First-principles data

one Pt atom on free-standing monolayer h-BN with a 21.8° tilt boundary of pentagons and heptagons, with N-N bonds
functional: HSE06+rVV10 on r²SCAN+rVV10 geometries
remark: the same calculation in r2SCAN+rVV10 missed its lab check
binding energy (at its deepest site, against the free atom, positive if bound): 1.65 eV
energy relative to the free atom (at the transition state for passing through): 0.68 eV
energy relative to an adatom on the pristine sheet (at its deepest site): -0.10 eV
energy relative to an adatom on the pristine sheet (at the transition state for passing through): 2.23 eV

gaseous PtF3, name: platinum trifluoride
functional: ωB97M-V//ωB97X-D3(BJ)
remark: not checked against measurements
vertical ionization energy: 12.05 eV
vertical electron affinity: 3.53 eV
adiabatic electron affinity: 3.87 eV
anion vertical detachment energy: 4.21 eV

interstitial H at the coincidence interface of Pnma NiSi(010) with two sheets of graphene, one solute atom per 1.13 nm², matched at 4:21 surface cells, rotated by 12.6°, graphene strained by 2.4% and 1%
functional: RPBE+D4
remark: the same calculation in r2SCAN missed its lab check; an idealized interface, with no sites tried inside the graphene
Rice-Wang change in the work of separation per solute atom (negative if embrittling) (solute on the NiSi fracture surface): -0.08 eV

amorphous indium-gallium oxide (1:1 In:Ga), O atom (bonded to 2 In and 1 Ga; 2.54 Å from the defect) at an O vacancy (charge +2; the missing O was bonded to 3 In; nearest metals In at 1.9 Å, In at 2.3 Å, In at 2.4 Å, In at 3.1 Å and Ga at 3.2 Å)
functional: LAK on r²SCAN geometries
remark: such values missed their lab check; a learned potential made the glass
quadrupole coupling C_Q of ¹⁷O: -3.33 MHz

gas-phase DEA reaction BClBr + e⁻ → BBr + Cl⁻
functional: B2GP-PLYP-D3(BJ)//ωB97X-D3(BJ)
remark: not checked against measurements
thermochemical threshold energy at 0 K: 0.11 eV

substitutional Ge on an Zn site with added H near the amorphous Al₂O₃/amorphous InGaZn₄O₇ interface, 2.3 Å deep in a-InGaZn₄O₇, measured from interface 1
functional: DFT-HSE06
remark: one site in one model; its depth differs with its charge; not checked against measurements
passivation reaction energy (negative if exothermic) exchanging atoms with H2 molecules (Fermi level at mid-gap of amorphous InGaZn4O7): -0.67 eV

bare Al(111), reaction MoO2Cl2 → MoOCl2* + O* (dissociative adsorption), 1.10 nm² cell
functional: RPBE//r²SCAN+rVV10
remark: r2SCAN+rVV10 missed its lab check on barriers; a barrierless path may exist; a higher saddle may lie on the way; a lower path may exist; other bonds change too; the saddle covers only a later part of the step
transition-state energy (relative to the separated reactants): -1.10 eV
reverse barrier: 1.11 eV

InGaZnO₄ with an amorphous structure, O atom (neighbours Ga at 1.85 Å (which has 4 O), Zn at 1.89 Å (3 O), Zn at 1.98 Å (4 O); 3.93 Å from the defect) at an O vacancy (charge +2; the missing O was bonded to 2 Ga and 1 Zn; nearest metals Zn at 1.8 Å, Ga at 2.2 Å, Ga at 2.3 Å, Zn at 2.9 Å and Zn at 3.4 Å)
functional: DFT-r2SCAN
remark: not checked against measurements; a learned potential made the glass; without the cell's charged background, about 0.2 eV higher per unit of positive charge; with the core hole its sign may differ
initial-state O 1s binding-energy shift (relative to its element's mean in the defect-free film): 0.37 eV
initial-state O 1s binding-energy shift (relative to the same atom without the defect): 0.93 eV

RuAl(110) (clean surface), surface Ru atom (bonded to 6 Al and 4 Ru, and to N of the adsorbate; 0.1 Å above the adsorbate-free surface's top heavy atom; one of 2 alike) beside adsorbed atomic N, adsorbed at a surface density of 1.00 × 10¹⁴ per cm²
functional: PBEsol ΔSCF on r²SCAN+rVV10 geometries
remark: its lab check passed, but had no case like this
core-level Ru 3d5/2 binding-energy shift (relative to the substrate's own line): 0.67 eV

near-interface oxygen vacancy in a-HfO₂/a-In₃GaZn₂O₈, in a-In₃GaZn₂O₈ 3.9 Å from interface 2, at a site bound to 4 In, Fermi energy at the a-In₃GaZn₂O₈ valence-band edge, against the isolated O₂ molecule
functional: HISS
remark: one site in one model; not checked against measurements
formation energy (charge +1): 2.36 eV
formation energy (charge 0): 4.09 eV

gas-phase reaction Ga(OtBu)3 → Ga(OtBu)2 + OtBu
functional: a collision-limit estimate on CCSD(T)//PBE0-D3(BJ)
remark: not checked against measurements
log10 of an upper bound on the high-pressure rate constant in s⁻¹ (200 °C): -23.2
log10 of an upper bound on the high-pressure rate constant in s⁻¹ (300 °C): -15.4
log10 of an upper bound on the high-pressure rate constant in s⁻¹ (400 °C): -10.0

elemental silicon, H in an interstitial position next to C in an interstitial position, charge 0, spin 1/2, about C1 symmetry, nucleus: Si with 1 C at 1.84 Å and 2 Si at 2.28 Å, with the most spin
functional: PBEsol on HSE06 geometries
remark: the isotropic part lacks core polarization
isotropic ²⁹Si hyperfine coupling a: -111 MHz
axial ²⁹Si hyperfine coupling b (A∥ = a + 2b): -34.5 MHz

AlMe3 adsorbed on bare β-Si3N4(0001), adsorbed without dissociation, 0.67/nm²
functional: rev-vdW-DF2//r²SCAN+rVV10
remark: not checked against measurements; the surface is metastable, as it has a lower form; at best metastable, as a reacted form is lower in r2SCAN+rVV10
adsorption energy (against half a free Al2Me6 molecule): -2.17 eV

amorphous 3:1:1 indium-gallium-zinc oxide, O atom (bonded to 3 Ga at 1.87 to 1.90 Å), non-defective cell, melt-quench realization 3
functional: HSE06 on r²SCAN geometries
remark: such values missed their lab check; a learned potential made the glass
quadrupole coupling C_Q of ¹⁷O: 6.47 MHz

step in which adsorbed CH₃CHO and adsorbed O react to give adsorbed CH₂CHO and adsorbed OH on Ru(0001)
functional: rev-vdW-DF2
remark: this method missed its lab check
activation barrier from the separately adsorbed reactants: 1.19 eV

In₂O₃ with an amorphous structure, O atom (bonded to 4 In at 2.13 to 2.34 Å), non-defective cell, melt-quench realization 1
functional: r²SCAN with semicore states
remark: such values missed their lab check; a learned potential made the glass
quadrupole coupling C_Q of ¹⁷O: -2.07 MHz

amorphous WO3 with 4.1 OH per nm² (a model of tungsten's native oxide), HfCl4 adsorbed on a full inhibitor layer of acetic acid (bound by AcOH + OH* → C2H3O2* + H2O; 3.4 per nm²), less one molecule per cell,, 1.46 nm² cell
functional: transition-state theory on HSE06-D3(BJ)//r²SCAN+rVV10
remark: not checked against measurements; a structure isn't fully relaxed; one patch of a glass that a learned potential made; with estimated vibrations
Arrhenius activation energy of molecular desorption (250 °C): 1.43 eV
log10 of the rate constant of molecular desorption in s⁻¹ (150 °C): 0.0
log10 of the rate constant of molecular desorption in s⁻¹ (250 °C): 3.3
log10 of the rate constant of molecular desorption in s⁻¹ (350 °C): 5.5

intermediate in the aqueous cleavage of the Si-O bond of Si(CH2SiH3)(OH)2-OSiH3 (a cluster model of a low-k film or a silane's monolayer) by acid hydrolysis with H3O⁺, 3 further explicit waters, etchant at 1 mol/L, associative path; at this point: adduct
functional: ωB97M-V/SMD//B3LYP-D4
Si-O Wiberg bond order (bond to the leaving group): 0.36
intrinsic atomic orbital charge on the central Si: 1.78 e
intrinsic atomic orbital charge on the leaving O: -0.84 e

gas-phase ion-pair formation e⁻ + MoMe6 → MoMe5⁺ (rearranged) + CH3⁻ + e⁻
functional: r²SCAN-D4//ωB97X-D3(BJ)
remark: not checked against measurements
thermochemical threshold energy at 0 K: 7.48 eV

pristine (0001) facet of α-phase Al₂O₃, Cl atom (bonded to O of the surface) of reacted Cl2 (split into Cl (on O) and Cl (on Al)), adsorbed at a surface density of 0.73 × 10¹⁴ per cm²
functional: r²SCAN+rVV10
remark: other products may be lower
bond length Cl-O (to the surface): 1.69 Å
height above the adsorbate-free surface's top heavy atom: 1.6 Å

gallium monoarsenide (No. 216), C substituting for As at the As-core Lomer edge dislocation, Burgers vector 1/2⟨110⟩, line along ⟨110⟩, glide plane (001), core structure: 5/7 ring, one defect per 16.0 Å of line
functional: DFT-r2SCAN
remark: the crystal between the cell's cores is strongly sheared
distance from C to its nearest atom (at the core, charge -1): 1.96 Å
Löwdin charge of C (at the core, charge -1): -0.80 e
distance of its best site from the core's centre (charge -1): 4.3 Å
excess Voronoi volume of its best site in the clean core (charge -1): -10.4 %

molybdenum mononitride (No. 62), vacancy-mediated migration of Ti, Mo-site substitution plus Mo vacancy, b < c < a cell convention
functional: DFT-r2SCAN
Bader charge of Ti (in the lowest state): 1.83 e
magnetic moment of Ti (in the lowest state): 0.0 μB
relaxation volume (in the lowest state): -6.0 Å³
shortest Ti-N distance (in the lowest state): 2.08 Å
shortest Ti-Mo distance (in the lowest state): 2.67 Å

tetragonal (P42/nmc) Hf0.5Zr0.5O2 with Y on 6.25% of the cation sites and Ta on 6.25% of the cation sites, clamped to the polar phase's (001) plane at -2% biaxial strain, in its own lowest orientation, one quasi-random Hf14Zr14Y2Ta2O64 cell
functional: r²SCAN+rVV10
remark: not checked against measurements
shortest edge of the pseudocubic cell: 4.949 Å
middle edge of the pseudocubic cell: 5.150 Å
longest edge of the pseudocubic cell: 5.209 Å

compacted SiO₂ glass, one Xe atom, bottleneck of one cell, ring = 8 Si + 8 O, d(bottleneck center–nearest atom) = 1.76 Å in the unperturbed host, guest–host d_min = 2.69 Å for Xe···O
functional: r²SCAN on r²SCAN+rVV10 geometries
remark: not checked against measurements; the glass is a bond-switching model
barrier to permeation (highest point of the easiest path through the glass, relative to the free gas): 3.59 eV
barrier to diffusion (highest point of the easiest path through the glass, relative to the lowest site): 3.19 eV